Simulation summary

Calculations on an ordered monolayer of the phosphonic acid C6H7O3P (R-PO(OH)2 → RPO3* + H2, R = phenyl) on bare Co(0001) (4.76 molecules per nm², 2 per cell) with r2SCAN+rVV10 on rev-vdW-DF2 geometries (remark: not checked against measurements; uncertain by about 0.2 μB) yield a Δμ_spin of the ferromagnetic slab (coated − uncoated) of 1.1 μB per molecule.